Computed values

Within r2SCAN+rVV10, monoclinic RbNaPaS3 (space group P2_1/m) is found to have a ⟨q_Bader⟩(Rb) of 0.79 e, a ⟨q_Bader⟩(Na) of 0.87 e, a ⟨q_Bader⟩(Pa) of 2.22 e and a ⟨q_Bader⟩(S) of -1.29 e. Within r2SCAN meta-GGA, CrSi2-type WAl2 is found to have a ⟨q_Bader⟩(W) of -2.77 e and a ⟨q_Bader⟩(Al) of 1.38 e. Within r2SCAN meta-GGA, Er2Rh3Ge5 (space group C2/c) is found to have a ⟨q_Bader⟩(Er) of 1.68 e, a ⟨q_Bader⟩(Rh) of -0.87 e and a ⟨q_Bader⟩(Ge) of -0.15 e. cubic Sc4Ru7Ge6 (space group Im-3m) was studied in r2SCAN meta-GGA, where its ⟨q_Bader⟩(Sc) equals 1.62 e, its ⟨q_Bader⟩(Ru) equals -0.64 e and its ⟨q_Bader⟩(Ge) equals -0.34 e. Within r2SCAN meta-GGA, tetragonal ordered LiMg0.5Zn0.5PdGa (space group P-4m2) is found to have a ⟨q_Bader⟩(Li) of 0.84 e, a ⟨q_Bader⟩(Mg) of 1.54 e, a ⟨q_Bader⟩(Pd) of -1.44 e, a ⟨q_Bader⟩(Zn) of 0.12 e and a ⟨q_Bader⟩(Ga) of -0.23 e. Within r2SCAN+rVV10, SrGaBi2 (space group P4/nmm) is found to have a ⟨q_Bader⟩(Sr) of 1.37 e, a ⟨q_Bader⟩(Ga) of -0.10 e and a ⟨q_Bader⟩(Bi) of -0.64 e. monoclinic Pd2Pt2Au3 (space group C2/m) was studied in r2SCAN meta-GGA, where its ⟨q_Bader⟩(Pd) equals 0.10 e, its ⟨q_Bader⟩(Pt) equals -0.10 e and its ⟨q_Bader⟩(Au) equals 0.00 e. Within r2SCAN meta-GGA, orthorhombic Sr5LaAg6 (space group Immm) is found to have a ⟨q_Bader⟩(Sr) of 1.29 e, a ⟨q_Bader⟩(La) of 1.31 e and a ⟨q_Bader⟩(Ag) of -1.29 e. Sr2In (space group Cmcm) was studied in r2SCAN meta-GGA, where its ⟨q_Bader⟩(In) equals -1.74 e. Within r2SCAN meta-GGA, tetragonal Ru4AlSi3 (space group I4/mmm) is found to have a ⟨q_Bader⟩(Ru) of -1.13 e, a ⟨q_Bader⟩(Al) of 2.21 e and a ⟨q_Bader⟩(Si) of 0.76 e. Cs2Tl3InBr6 (space group C2/m) was studied in r2SCAN+rVV10, where its ⟨q_Bader⟩(Cs) equals 0.83 e, its ⟨q_Bader⟩(Tl) equals 0.67 e, its ⟨q_Bader⟩(In) equals 0.72 e and its ⟨q_Bader⟩(Br) equals -0.73 e. tetragonal MgCuIn4 (space group I4/mcm) was studied in r2SCAN meta-GGA, where its ⟨q_Bader⟩(Mg) equals 1.51 e, its ⟨q_Bader⟩(Cu) equals -0.72 e and its ⟨q_Bader⟩(In) equals -0.20 e. rhombohedral Cs2NaAl3F12 (space group R-3m) was studied in r2SCAN meta-GGA, where its ⟨q_Bader⟩(Cs) equals 0.94 e, its ⟨q_Bader⟩(Na) equals 0.91 e, its ⟨q_Bader⟩(Al) equals 2.64 e and its ⟨q_Bader⟩(F) equals -0.89 e. Within r2SCAN meta-GGA, monoclinic IrPd2Ga8 (space group C2/m) is found to have a ⟨q_Bader⟩(Ir) of -1.31 e, a ⟨q_Bader⟩(Pd) of -0.65 e and a ⟨q_Bader⟩(Ga) of 0.33 e. Within r2SCAN meta-GGA, LiTaFeGe (space group F-43m) is found to have a ⟨q_Bader⟩(Li) of 0.82 e, a ⟨q_Bader⟩(Ta) of 0.84 e, a ⟨q_Bader⟩(Fe) of -0.85 e and a ⟨q_Bader⟩(Ge) of -0.80 e. Within r2SCAN meta-GGA, SrPd4Si12 (space group Im-3) is found to have a ⟨q_Bader⟩(Sr) of 1.39 e, a ⟨q_Bader⟩(Pd) of -1.07 e and a ⟨q_Bader⟩(Si) of 0.24 e. orthorhombic Cs2KAlP2 (space group Ibam) was studied in r2SCAN+rVV10, where its ⟨q_Bader⟩(Cs) equals 0.69 e, its ⟨q_Bader⟩(K) equals 0.72 e, its ⟨q_Bader⟩(Al) equals 2.06 e and its ⟨q_Bader⟩(P) equals -2.08 e. Within r2SCAN+rVV10, triclinic C30H24CoN8O10 (space group P-1) is found to have a ⟨q_Bader⟩(Co) of 1.49 e, a ⟨q_Bader⟩(C) of 0.42 e, a ⟨q_Bader⟩(O) of -1.23 e, a ⟨q_Bader⟩(N) of -0.95 e and a ⟨q_Bader⟩(H) of 0.24 e. Within r2SCAN+U, rhombohedral PbMn3(BO3)4 (space group R32) is found to have a ⟨q_Bader⟩(Pb) of 1.53 e, a ⟨q_Bader⟩(Mn) of 1.96 e, a ⟨q_Bader⟩(B) of 2.42 e and a ⟨q_Bader⟩(O) of -1.42 e. orthorhombic CaAuInAl (space group Amm2) was studied in r2SCAN meta-GGA, where its ⟨q_Bader⟩(Ca) equals 1.38 e, its ⟨q_Bader⟩(Au) equals -2.25 e, its ⟨q_Bader⟩(In) equals -0.19 e and its ⟨q_Bader⟩(Al) equals 1.07 e. Within r2SCAN meta-GGA, orthorhombic VMnFe14 (space group Cmmm) is found to have a ⟨q_Bader⟩(V) of 0.83 e, a ⟨q_Bader⟩(Mn) of 0.20 e and a ⟨q_Bader⟩(Fe) of -0.07 e. Fr2NaInBi2 (space group Ibam) was studied in r2SCAN+rVV10, where its ⟨q_Bader⟩(Fr) equals 0.66 e, its ⟨q_Bader⟩(Na) equals 0.79 e, its ⟨q_Bader⟩(In) equals 0.31 e and its ⟨q_Bader⟩(Bi) equals -1.21 e. Within r2SCAN+rVV10, rhombohedral Cs4CeAc3Se8 (space group R-3m) is found to have a ⟨q_Bader⟩(Cs) of 0.78 e, a ⟨q_Bader⟩(Ce) of 1.84 e, a ⟨q_Bader⟩(Ac) of 2.00 e and a ⟨q_Bader⟩(Se) of -1.37 e. Within r2SCAN meta-GGA, Ni2CuIn (space group Pmmn) is found to have a ⟨q_Bader⟩(Ni) of -0.20 e, a ⟨q_Bader⟩(Cu) of -0.07 e and a ⟨q_Bader⟩(In) of 0.47 e.